Computed values

| formula | symmetry | system | functional | remark | result |
|---|---|---|---|---|---|
| monoclinic lanthanum magnesium titanate | P2_1/c | - | r²SCAN+U | - | ΔHf -3.62 eV/atom |
| In4TiO4 | I-4 | (101) surface | r²SCAN+rVV10 | - | γ_surf 0.34 J/m² |
| monoclinic CuGaTeS | Cc | - | HSE06 | - | V/N 22.9 Å³/atom |
| orthorhombic Cs2CuSbSe4 | Fddd | - | r²SCAN+rVV10 | - | compression modulus 15 GPa |
| trigonal K2Na4Sr12O15 | P-3m1 | - | r²SCAN+rVV10 | - | ΔHf -2.55 eV/atom |
| SrCaBiTaO6 | P21 | - | r²SCAN | - | magnetic moment 0.00 Bohr magnetons per atom |
| tetragonal Ti4Co9Al3 | I4/mmm | - | r²SCAN | - | largest site-resolved magnetic moment 2.27 μ_B; magnetic polarization J 0.58 T; magnitude of the spin polarisation of the Fermi-level density of states 73 %; energetic preference for ferromagnetism over the lowest-lying alternative ordering 20 meV per magnetic atom |
| CH | P-3m1 | - | r²SCAN | - | ρ 1.59 g cm⁻³; cohesion energy 5.09 eV/atom |
| monoclinic Ca10CoCr9O38(O2) | C2 | - | r²SCAN+U | - | calculated bandgap energy 1.35 eV |
| HgMnTe2 | P-4m2 | - | r²SCAN+rVV10 | - | ΔHf -0.35 eV/atom |
| rhombohedral BeGaAsTe | R3m | (01-18)-oriented surface | r²SCAN+rVV10 | - | γ_surf 0.74 J/m² |
| rhombohedral CsTaW3O12 | R-3 | - | HSE06 | - | ρ 6.37 g cm⁻³; energy above the convex hull of competing phases 5 meV per atom |
| orthorhombic SrRh3O6 | Cmcm | - | r²SCAN | - | ΔHf -1.42 eV/atom |
| cubic TiRuTe | F-43m | (111)-oriented surface | r²SCAN | may be polar | γ_surf 1.62 J/m² |
| rhombohedral Ca6Cd2As2S5 | R-3m | - | HSE06 | - | calculated bandgap energy 1.24 eV |
| triclinic Zn4In3GaAs4Te4 | P1 | - | r²SCAN+rVV10 | - | ρ 5.63 g cm⁻³; energy above the convex hull of competing phases 41 meV per atom; cohesion energy 2.91 eV/atom |